Simulation summary

am-Ga₂O₃, O atom (neighbours Ga at 1.90 Å (which has 4 O), Ga at 1.93 Å (5 O), Ga at 1.93 Å (4 O)), defect-free, quenched sample 2, 1 eV broadening, energy scale calibrated to ZnO's measured peak | LAK with a full core hole on r2SCAN geometries (remark: such values missed their lab check; a learned potential made the glass) | O K-edge absorption onset at a cross section of 0.25 Mb 532.76 eV | centroid energy of the O K-edge absorption spectrum between 528 and 548 eV 538.44 eV | O K-edge XANES peak energy (peak 1 of 4) 534.3 eV | O K-edge photoabsorption peak location (no. 2 of 4) 536.6 eV | position of the 3rd of 4 oxygen K-edge X-ray absorption peaks 538.6 eV | position of the 4th of 4 absorption peaks at the O K edge 546.4 eV